{"compound": "the reaction C2* → 2 C* on Ru(10-15)", "method": "r²SCAN+rVV10//rev-vdW-DF2", "remark": "the same calculation in rev-vdW-DF2 missed its lab check", "transition-state energy relative to the adsorbed reactant [eV]": 1.80}
{"compound": "initially bare Si(100), with buckled dimers (p(2×2)), then modified (added HBr: 1.7 per nm²)", "system": "recoil ejection of Br from the surface, kick along the outward normal to the Br atom, which has 1 Br-Si bond to the surface and is outermost, 1.18 nm² cell at 0 K, one trajectory after a recoil of 5.03 eV", "method": "r²SCAN molecular dynamics", "kinetic energy of the bromine atom's motion normal to the surface at 16.19 fs into the trajectory [eV]": 4.19, "kinetic energy of the bromine atom's motion normal to the surface at 31.59 fs into the trajectory [eV]": 3.17, "kinetic energy of the bromine atom's motion normal to the surface at 51.39 fs into the trajectory [eV]": 2.16, "kinetic energy of the bromine atom's motion normal to the surface at 77.79 fs into the trajectory [eV]": 1.32, "kinetic energy of the bromine atom's motion normal to the surface at 106.39 fs into the trajectory [eV]": 0.96, "kinetic energy of the bromine atom's motion normal to the surface at 141.59 fs into the trajectory [eV]": 0.76}
{"compound": "Pca2₁ ZrO2 with 6.25% Lu on cation sites, compensated by vacancies on 1.56% of O sites", "system": "unstressed, one Zr30Lu2O63 SQS, uniform polarization inversion, polar → tetragonal → reversed polar", "method": "PBEsol", "remark": "not checked against measurements", "ferroelectric switching energy barrier [meV per formula unit]": 29.9, "energy of the switched state relative to the initial state, with the dopant sites unchanged [meV per formula unit]": 8.2, "P_s = ΔP/2 along the c axis [μC cm⁻²]": 49.6}
{"compound": "model structure 3 for the SiO2-on-Si(001) system", "system": "O atom (bonded to 2 Si at 1.56 to 1.75 Å with an angle of 136°; 2.3 Å from the defect's centre; 3.1 Å into the amorphous SiO2 from the interface) at interstitial H (charge -1; 4.5 Å into the amorphous SiO2 from the interface) in a stack", "method": "r²SCAN ΔSCF on HSE06 geometries", "remark": "atoms' shifts narrowly missed their lab check; one small model of the interface", "O 1s core-level shift (CLS) referenced to the same atom in the defect-free cell [eV]": -2.68}
{"compound": "interstitial H2O (molecular or as 2 OH) in a-In-Ga-Zn-O with In:Ga:Zn = 1:2:1", "system": "Fermi level at the conduction band minimum, against water vapour", "method": "HSE06 (relaxed in HSE06)", "remark": "a learned potential made the glass; not checked against measurements, and a related check on crystals missed; without dispersion", "standard deviation over sites beside voids of the formation energy (charge 0, as two hydroxyls) [eV]": 0.28, "standard deviation over sites beside voids of the formation energy (charge 0, as a whole molecule) [eV]": 0.20}
{"compound": "m-hafnium(IV) oxide", "system": "H–C defect pair (H_i–C_O), O site with 3 Hf ligands, mean bond length 2.08 Å, net spin moment 0 μB when the charge is +3 and 1 μB when it is +2, metastable geometry at charge +3", "method": "HISS", "remark": "it has rearranged away from the named sites; one charge is never the lowest (negative U); one vibration describes it poorly; from an extrapolated curve; such values missed their lab check", "Huang-Rhys parameter for charge state +2, from the relaxed geometry of charge state +3": 100}
{"compound": "OH adsorbed on Ni/Si-terminated NiSi(111)", "system": "slab cell with a surface area of 1.16 nm²", "method": "r²SCAN+rVV10//rev-vdW-DF2", "remark": "not checked against measurements; the surface itself rearranges", "mean energy of formation per adsorbate from H2O(g) and H2(g) at 12.1 per nm² [eV]": -1.11}
{"compound": "dissociative electron attachment to gas-phase IrCl2 yielding Cl⁻ and IrCl", "method": "CCSD(T)//ωB97X-D3(BJ)", "remark": "not checked against measurements", "thermodynamic threshold energy at 0 K [eV]": 0.44}
{"compound": "B at the Σ11 (113)[1-10] STGB of Ir (fcc)", "system": "at interstitial sites, 2.72 atoms nm⁻² of solute", "method": "PBEsol with spin–orbit coupling + Landauer transport", "remark": "the same calculation in r2SCAN missed its lab check on pure metals' clean boundaries; may not be converged", "ΔRA relative to the clean boundary [fΩ m²]": 0.006, "specific resistance [fΩ m²]": 0.334, "mean electron reflection probability [%]": 39.3, "Landauer conductance divided by cross-sectional area [×10¹⁵ S/m²]": 1.177}
{"compound": "a-Ga-Zn-O (cation ratio Ga:Zn = 5:1)", "system": "Ga atom (bonded to 5 O; 3.04 Å from the defect) at an O vacancy holding one H (charge -1; as H on metal; the missing O was bonded to 3 Ga; nearest metals Ga at 1.3 Å, Ga at 2.0 Å, Ga at 2.4 Å, Ga at 3.0 Å and Ga at 3.5 Å)", "method": "r²SCAN", "remark": "not checked against measurements; a learned potential made the glass; metals trap two of the electrons, and in HSE06 such forms are almost never as stable as charge +1; without the cell's charged background, about 0.2 eV higher per unit of positive charge; with the core hole its sign may differ", "initial-state Ga 1s binding energy relative to the average for gallium in the defect-free film [eV]": -0.09, "change in the atom's initial-state Ga 1s binding energy on introducing the defect [eV]": -0.15}
{"compound": "F-segregated Ir(111)/Ti(0001) coincidence interface", "system": "Γ = 1/1.02 atoms/nm², 16:13 interface supercell, twisted by 13.9°, Ti lattice strained 2.7% and 2.7%", "method": "PBEsol", "remark": "the same calculation in r2SCAN missed its lab check; an idealized interface, with no sites tried inside the Ti; the interface's composition is only metastable; a lower structure may exist; a lower, rearranged form isn't counted; the conductor would break within itself first", "change in Griffith work of interfacial separation per solute atom (Rice-Wang, negative if embrittling), solute on the titanium fracture surface [eV]": -2.07}
{"compound": "methylated amorphous SiO2 with 2.8 Si-CH3/nm² and 1.4 OH/nm² (model of SiOCH)", "system": "NH3 adsorbed on a full inhibitor layer of acetic acid (bound by AcOH + OH* → C2H3O2* + H2O; 0.7 per nm²), in-plane cell area 1.45 nm²", "method": "r²SCAN+rVV10", "remark": "one patch of a glass that a learned potential made; the slab may have a lower form", "change in surface dipole moment per simulation cell upon adsorption (positive when its positive end faces outward) [e Å]": 0.19, "zero-point correction to the adsorption energy, ΔE_ZPE [eV]": 0.15, "molar entropy of adsorption (harmonic) at 250 °C and 1 bar [J/(mol K)]": -159}
{"compound": "HBr/α-Al2O3(0001) adsorption system (2.9 molecules nm⁻², initially clean surface)", "system": "removal of one surface atom as H2O(g), 1.37 nm² slab cell", "method": "rev-vdW-DF2//r²SCAN+rVV10", "remark": "not checked against measurements; an upper bound", "lowest removal energy found among the sites, with any ligands supplied by the surface [eV]": 2.60}
{"compound": "clean W(110) surface", "system": "reaction Mo(C6H6)2 → C12H11Mo* + H* (by C-H scission) at a full inhibitor layer of butanethiol (bound by BuSH → C4H9* + S* + ½ H2; 2.7 per nm²), less one molecule per cell,, in-plane cell area 1.48 nm²", "method": "r²SCAN+rVV10", "remark": "a spectator ligand has slipped on or left its metal; an unconfirmed saddle; the inhibitors move aside, over an unknown barrier", "Bader net atomic charge of the reacting W at the saddle point [e]": 0.33, "Bader net atomic charge of the reacting C at the saddle point [e]": -0.47, "Bader net atomic charge of the reacting H at the saddle point [e]": -0.12}
{"compound": "*CCHCHCHC → *CCHCCHC + *H over Co(0001)", "method": "optB88-vdW//rev-vdW-DF2", "remark": "the same calculation in rev-vdW-DF2 missed its lab check", "transition-state energy relative to the adsorbed reactant [eV]": 1.20}
{"compound": "the reaction cyclo[C(CHCH)CHCHCHCH]* → cyclo[C(CHC)CHCHCHCH]* + H* on Mo(110)", "method": "harmonic transition-state theory on RPBE//rev-vdW-DF2", "log₁₀ of the forward rate constant k_f (s⁻¹) at 200 °C": 7.5, "log₁₀ of the forward rate constant k_f (s⁻¹) at 300 °C": 8.6, "log₁₀ of the forward rate constant k_f (s⁻¹) at 400 °C": 9.3, "lg(k_rev/s⁻¹) at 300 °C, site-normalised, unit coverages": 5.7}
{"compound": "gas-phase reaction Zr(nBu)(NMe2)3 → ZrH(NMe2)3 + C4H8", "system": "C4H8: 1-butene", "method": "PBE0-D3(BJ)", "remark": "not checked against measurements", "ΔH_rxn at 298 K [kJ/mol]": 120.6, "entropy of reaction at 298 K and 1 bar [J/(mol K)]": 170}
{"compound": "clean C54-TiSi2(001) slab", "system": "surface Ti atom (bonded to 8 Si, and to N of the adsorbate; 0.1 Å above the adsorbate-free surface's top heavy atom; one of 2 alike) beside reacted SiH2(NHtBu)2 (split into C8H21N2Si (on Si and Ti) and H (on Si)), surface coverage 0.64 nm⁻²", "method": "PBEsol ΔSCF on r²SCAN+rVV10 geometries", "remark": "its lab check passed, but had no case like this; the thin slab distorts; the surface is metastable, as it has a lower form; other products may be lower", "Ti 2p3/2 chemical shift referenced to the substrate's own Ti 2p3/2 line [eV]": 0.68}
{"compound": "vertical heterostructure of one SnSe2 monolayer on one polar α-In2Se3-type In2S3 monolayer", "system": "1×1 on 1×1 supercell, polar layer strained to match, polarization pointing away from SnSe2, which sits on the sixfold-coordinated side", "method": "rev-vdW-DF2 with spin-orbit coupling", "remark": "not checked against measurements", "valence band maximum at the Γ point with respect to the top-surface vacuum level [eV]": -6.101, "fraction of the VBM probability density in layer 1 from the bottom [%]": 0.00, "fraction of the VBM probability density in layer 2 from the bottom [%]": 100, "conduction band minimum at Γ relative to the top vacuum level [eV]": -5.845, "contribution of layer 1 from the bottom to the conduction band minimum [%]": 91, "contribution of layer 2 from the bottom to the conduction band minimum [%]": 9}
{"compound": "V_O in a-In-Zn-O (In:Zn = 2:1)", "system": "168-atom model no. 3, E_F = E_CBM, chemical potential from ½O2", "method": "HISS", "remark": "a learned potential made the glass; not checked against measurements", "site-minimum formation energy, charge 0 [eV]": 2.67}
{"compound": "tetragonal TiAl3 (titanium trialuminide)", "space_group": "I4/mmm, no. 139", "system": "Zn-on-Ti substitution, chemical potentials bounded by the elemental phases or spontaneous vacancy formation, competing compounds not considered", "method": "r²SCAN", "remark": "not checked against measurements", "dissolution energy of Zn from bulk Zn (Ti-rich) [eV]": 2.53, "dissolution energy of Zn from bulk Zn (Al-rich) [eV]": 0.80}
{"compound": "amorphous InGaZnO_x (In/Ga/Zn molar ratio 2/1/1)", "system": "Zn atom (bonded to 4 O; 3.57 Å from the defect) at an O vacancy holding one H (charge +1; as H on metal; the missing O was bonded to 1 In and 2 Ga; nearest metals In at 1.9 Å, Ga at 2.4 Å, Ga at 2.7 Å, Zn at 3.2 Å and Zn at 3.3 Å)", "method": "LAK on r²SCAN geometries", "remark": "such values missed their lab check; a learned potential made the glass; the sign means little, as η is near 1", "⁶⁷Zn quadrupolar coupling constant C_Q [MHz]": -21.2}
{"compound": "defect pyrochlore CdTiO3", "system": "unstressed", "method": "LDA", "remark": "not checked against measurements; the defect-pyrochlore cell is probably only metastable; the defect-pyrochlore cell's phonons weren't tested", "excess energy over the perovskite form [meV per formula unit]": 1558.7}
{"compound": "gaseous HiPr-fmd", "system": "name: N,N'-diisopropylformamidine", "method": "ωB97M-V//ωB97X-D3(BJ)", "cation relaxation energy (E_relaxed − E_neutral geometry) [eV]": -0.30}
{"compound": "CuAu-type In0.5Ga0.5As", "system": "Cu-on-Ga substitution, ordered phase of the alloy, minimum-energy defect configuration at each q", "method": "HSE06", "remark": "a charge isn't stable at this strain; not checked against measurements", "change in defect formation energy at +2% biaxial strain in the (001) plane for charge state -2, with the Fermi level at the VBM [meV]": 58}
{"compound": "reaction Al(EtCp)(CH3)2* → Al(CH3)2* + (EtCp)* on Al/Ir-terminated IrAl(110)", "method": "rev-vdW-DF2", "remark": "this method missed its lab check", "transition-state energy relative to the adsorbed reactant [eV]": 0.63, "E_TS − E(gas-phase reactant) [eV]": -2.54}
{"compound": "I substituting for one Mo atom at a depth of 4.6 Å in Si-terminated hexagonal MoSi2(10-11)", "method": "rev-vdW-DF2", "remark": "this method missed its lab check on pure metals; metastable, as a structure with a displaced host atom lies lower", "incorporation energy of I in place of Mo (I supplied by gaseous HI minus ½ H2, displaced atom going to crystalline Mo) [eV]": 7.06}
{"compound": "the reaction TiI4* + H* → TiI3* + HI* on Si-terminated TiSi(210) (axes b < c < a)", "method": "rev-vdW-DF2", "remark": "this method puts whole depositions too far uphill", "reaction energy at infinite separation of the adsorbed species [eV]": 1.00}
{"compound": "F-43m SiGe host with antimony incorporated at 3.12% of the silicon lattice positions (7.3×10²⁰ cm⁻³)", "system": "ordered alloy phase, neutral dopant superlattice, r2SCAN cell parameters of the undoped host, -43m symmetry at the dopant", "method": "r²SCAN", "remark": "not checked against measurements", "average Sb nearest-neighbor distance [Å]": 2.611, "Sb off-centering distance [Å]": 0.00, "average distance from the original host atom to its nearest neighbors before substitution [Å]": 2.402}
{"compound": "a 2-atom Bi cluster on bare θ-TaN(0001), ending in Ta", "system": "lowest flat-lying form", "method": "PBEsol", "min. d(Bi–Bi), intracluster [Å]": 3.30, "shortest bond length to surface Ta [Å]": 2.80, "Σq_Bader over the cluster atoms [e]": -0.58, "net spin magnetisation of the cluster by Hirshfeld partitioning [μB]": 0.0, "adhesion energy from a single-point free-cluster reference at the supported geometry (positive if bound) [eV]": 7.83}
{"compound": "AlAs (aluminium arsenide)", "system": "Hf-on-Al substitution", "method": "r²SCAN", "Bader charge on Hf for defect charge state q = +1 [e]": 1.85}
{"compound": "diffusion of the Ir self-interstitial along the coincidence interface of IrAl(110) with Ta-terminated WC-type TaN(0001)", "system": "matched at 9:16 surface cells, rotated by 5.9°, TaN strained by -0.4% and -4.2%", "method": "RPBE", "remark": "the same calculation in r2SCAN missed its lab check; an idealized interface; a path might leave an antisite behind; may depend on the cell's width", "migration barrier along [001] [eV]": 1.46, "migration barrier along [1-10] [eV]": 1.46, "lowest-direction migration energy relative to bulk [eV]": 0.89, "migration barrier in the easiest direction minus the bulk's, plus the segregation energy [eV]": -2.53}